DFT results

1. non-crystalline HfO2 with 6.7 surface OH groups per square nanometer, reaction O-H* + GaMe3 → O-GaMe2* + CH4 (GaMe3 = trimethylgallium) at a full inhibitor layer of aniline (bound by aniline + OH* → C6H6N* + H2O; 4.2 per nm²), less one molecule per cell,, supercell area of 1.19 nm²: ωB97M-V//r²SCAN+rVV10 (remark: not checked against measurements; one patch of a glass that a learned potential made) ETS − E(separated reactants) -0.18 eV, activation energy Ea referenced to the adsorbed state 0.59 eV, increase in TS energy caused by the inhibitor, relative to the uninhibited surface, each at its best site 0.19 eV, energy of the adsorbed products relative to the separated reactants -2.12 eV, reaction energy including product desorption, relative to the separated reactants -1.93 eV
2. bare TiN(100) surface, reaction [C4H9S]* + GaCl3 → Cl* + [C4H9S]GaCl2 at a full inhibitor layer of butanethiol (bound by BuSH → C4H9S* + ½ H2; 5.6 per nm²), less one molecule per cell,, 1.78 nm² periodic slab, gas held at 10 Pa: transition-state theory on optB88-vdW//r²SCAN+rVV10 (remark: not checked against measurements; from a constrained structure, not a true saddle; the reference layer relaxed to a lower form; the top may be a constrained point on the way into the layer; with estimated vibrations) kB T² d ln k/dT for the reaction from the adsorbed state at 250 °C 0.57 eV, base-10 logarithm of the unimolecular rate constant from the adsorbed state in s⁻¹ at 250 °C 6.5, base-10 logarithm of the reactive sticking coefficient, 250 °C -5.0